DFT results

the gas-phase dissociative ionization e⁻ + GaMe(SH) → Ga(SH)⁺ + CH3 + 2 e⁻ was studied in PBE0-D3(BJ)//ωB97X-D3(BJ) (remark: not checked against measurements), where its thermochemical threshold energy at 0 K equals 10.01 eV.